Relaxed structures from a DFT study of the aqueous half-reaction [PtCl(OH)5]²⁻ + 2 H⁺ + 2 e⁻ ⇌ [PtCl(OH)3]²⁻ + 2 H2O

They can include metastable forms and fragments. Learned potentials proposed many of the starting structures.

A dissolved species (1 Cl, 5 H, 5 O and 1 Pt atoms, charge -2, singlet), relaxed in B3LYP-D4 in a continuum of water:
12
pbc="F F F"
Pt 0.001 0.087 -0.113
Cl 1.518 0.986 -1.71
O 1.304 0.437 1.399
O -0.838 1.921 0.136
O 0.724 -1.796 -0.287
O -1.331 -0.328 -1.591
O -1.318 -0.608 1.231
H 0.797 0.22 2.198
H 1.491 -1.82 0.306
H -1.13 -1.56 1.265
H -0.321 2.527 -0.416
H -0.898 -0.065 -2.418

A dissolved species (1 Cl, 5 H, 5 O and 1 Pt atoms, charge -2, singlet), relaxed in B3LYP-D4 in a continuum of water:
12
pbc="F F F"
Pt 0.002 0.267 0.04
Cl 0.288 2.603 -0.333
O -0.27 -1.69 0.389
O 1.086 0.392 1.755
O -1.05 0.06 -1.679
O 1.704 -0.188 -0.959
O -1.703 0.645 1.08
H -1.985 -0.22 1.415
H 1.439 -0.219 -1.892
H -1.316 -0.873 -1.676
H 1.293 1.332 1.868
H 0.511 -2.108 -0.008

A dissolved species (1 Cl, 5 H, 5 O and 1 Pt atoms, charge -2, singlet), relaxed in B3LYP-D4 in a continuum of water:
12
pbc="F F F"
Pt -0.037 -0.031 0.067
Cl -1.346 -1.903 -0.604
O 0.419 0.335 -1.878
O 1.575 -1.241 0.294
O 1.151 1.509 0.571
O -0.494 -0.285 2.025
O -1.584 1.27 -0.062
H 0.166 -0.917 2.35
H -0.024 -0.361 -2.387
H 1.281 -2.129 0.039
H -1.655 1.481 -1.006
H 0.55 2.271 0.591

A dissolved species with 12 outer waters (1 Cl, 29 H, 17 O and 1 Pt atoms, charge -2, singlet), relaxed in B3LYP-D4 in a continuum of water:
48
pbc="F F F"
Pt 1.19 0.524 -0.502
Cl 1.118 1.565 -2.64
O 1.003 2.312 0.432
O 1.327 -0.374 1.295
O 3.204 0.702 -0.505
O 1.281 -1.303 -1.399
O -0.831 0.359 -0.438
H 1.891 2.584 0.734
H 0.939 -1.931 -0.732
H 0.838 0.19 1.921
H 3.56 -0.2 -0.407
H -1.078 -0.282 -1.126
O -4.47 1.305 0.609
H -3.887 1.639 -0.119
H -5.092 0.703 0.174
O 3.807 -2.229 -0.891
H 3.593 -2.849 -0.161
H 2.916 -1.922 -1.196
O -2.274 -0.056 1.732
H -1.693 0.044 0.921
H -3.12 0.363 1.457
O 2.904 -4.017 1.131
H 1.976 -3.674 1.153
H 3.259 -3.829 2.013
O -0.932 -1.531 -2.921
H -1.375 -2.313 -2.561
H -0.061 -1.474 -2.434
O -0.314 1.753 2.754
H -1.082 1.207 2.485
H 0.105 2.04 1.901
O -0.676 4.201 -0.56
H -0.011 3.542 -0.232
H -1.42 3.635 -0.852
O -2.59 2.187 -1.184
H -2.637 1.928 -2.127
H -1.88 1.564 -0.846
O -2.208 -2.784 1.799
H -2.325 -3.077 2.716
H -2.303 -1.796 1.831
O 3.826 2.562 1.247
H 3.686 1.785 0.629
H 3.824 2.178 2.136
O -1.907 0.977 -3.709
H -1.74 0.048 -3.435
H -1.042 1.391 -3.523
O 0.457 -2.832 0.962
H -0.475 -2.922 1.264
H 0.721 -1.896 1.202

A dissolved species with 12 outer waters (1 Cl, 29 H, 17 O and 1 Pt atoms, charge -2, singlet), relaxed in B3LYP-D4 in a continuum of water:
48
pbc="F F F"
Pt 0.521 0.351 0.231
Cl 0.396 1.827 -1.616
O 0.183 1.882 1.521
O 0.706 -0.936 1.773
O 2.514 0.699 0.362
O 0.84 -1.215 -1.009
O -1.468 0.003 0.144
H 0.915 2.518 1.415
H 0.46 -1.997 -0.565
H 0.349 -0.495 2.569
H 2.831 0.105 1.062
H -1.639 -0.65 -0.567
O -2.826 -1.073 2.158
H -3.668 -1.319 1.749
H -2.28 -0.686 1.412
O -2.427 -1.848 -1.853
H -3.214 -1.422 -2.223
H -1.736 -1.755 -2.552
O -0.115 0.842 3.975
H 0.06 1.324 3.123
H -1.091 0.906 4.062
O -3.244 1.883 -0.475
H -2.554 1.183 -0.282
H -4.093 1.448 -0.307
O -2.213 3.071 1.841
H -1.311 2.675 1.699
H -2.705 2.783 1.041
O 3.144 -1.897 -2.202
H 3.637 -1.047 -2.186
H 2.312 -1.672 -1.701
O 1.964 -2.722 -4.516
H 2.344 -2.256 -5.275
H 2.479 -2.399 -3.73
O 4.115 0.693 -1.786
H 3.523 0.707 -0.982
H 5.013 0.784 -1.437
O -0.265 -1.317 -3.444
H 0.381 -1.87 -3.934
H 0.17 -1.182 -2.556
O 2.76 3.277 1.04
H 2.768 2.319 0.766
H 2.683 3.769 0.209
O -2.931 1.181 3.762
H -2.755 1.895 3.104
H -2.988 0.363 3.214
O -0.294 -3.217 0.855
H -1.256 -3.121 0.79
H 0.008 -2.387 1.322

A dissolved species with 12 outer waters (1 Cl, 27 H, 15 O and 1 Pt atoms, charge -2, singlet), relaxed in B3LYP-D4 in a continuum of water:
44
pbc="F F F"
Pt -0.363 -0.771 0.474
Cl -2.073 -2.085 -0.487
O 1.038 -2.022 -0.349
O 1.171 0.335 1.246
O -1.671 0.62 1.204
H 0.555 -2.759 -0.754
H 0.776 1.101 1.701
H -2.482 0.188 1.524
O 2.81 -0.768 2.987
H 3.68 -0.374 2.822
H 2.192 -0.323 2.326
O -0.38 2.743 2.162
H -0.185 3.191 1.315
H -0.967 1.985 1.892
O -4.087 -1.002 1.763
H -3.977 -1.531 2.568
H -3.615 -1.51 1.072
O -1.998 1.945 -1.089
H -1.935 1.435 -0.225
H -1.701 1.305 -1.777
O 0.188 -4.225 2.889
H 1.01 -3.866 2.466
H 0.488 -4.991 3.399
O -1.18 -0.011 -2.935
H -1.544 -0.717 -2.369
H -0.203 -0.109 -2.818
O 0.072 3.603 -0.556
H -0.716 3.066 -0.838
H -0.046 4.478 -0.953
O 2.388 -3.169 1.648
H 2.64 -2.388 2.192
H 1.913 -2.757 0.869
O 1.544 -0.381 -2.442
H 1.791 0.449 -1.962
H 1.4 -1.035 -1.699
O 3.608 -1.242 -4.013
H 2.877 -0.927 -3.423
H 4.355 -1.396 -3.415
O -4.626 2.611 -1.489
H -4.619 3.499 -1.876
H -3.67 2.387 -1.359
O 2.171 1.744 -0.813
H 1.861 1.199 -0.034
H 1.514 2.472 -0.845

A dissolved species with 12 outer waters (1 Cl, 27 H, 15 O and 1 Pt atoms, charge -2, singlet), relaxed in B3LYP-D4 in a continuum of water:
44
pbc="F F F"
Pt -0.365 -0.838 -0.092
Cl -1.569 -2.518 -1.217
O 1.326 -1.975 -0.229
O 0.726 0.571 0.903
O -2.016 0.356 0.08
H 1.061 -2.821 -0.625
H 0.126 1.296 1.155
H -2.265 0.612 -0.822
O -5.301 0.361 -1.555
H -5.029 0.009 -0.669
H -5.381 1.318 -1.429
O -0.191 -2.835 3.409
H -0.05 -3.379 4.197
H 0.712 -2.725 3.014
O -1.424 2.546 1.417
H -1.757 2.426 2.319
H -1.74 1.735 0.914
O 2.965 -0.833 -1.972
H 3.841 -1.223 -1.838
H 2.364 -1.303 -1.316
O 4.584 1.478 1.274
H 5.26 0.855 0.968
H 3.934 1.537 0.526
O -4.318 -0.686 0.779
H -4.606 -0.224 1.58
H -3.398 -0.323 0.58
O 2.558 0.229 2.822
H 3.344 0.626 2.388
H 1.833 0.357 2.147
O 2.626 1.565 -0.639
H 2.835 0.782 -1.203
H 1.889 1.219 -0.047
O 0.818 3.084 -2.171
H 1.501 2.612 -1.642
H 0.257 2.354 -2.513
O -3.076 -0.333 -3.077
H -2.715 -1.077 -2.553
H -3.862 -0.033 -2.561
O 2.262 -2.464 2.229
H 1.935 -2.321 1.295
H 2.487 -1.552 2.527
O -0.494 0.748 -3.025
H -0.236 0.246 -2.22
H -1.452 0.54 -3.106
